With r2SCAN+rVV10, we obtain for HfZrSeS5 (No. 6) an electron effective mass m* of 0.56 m_e.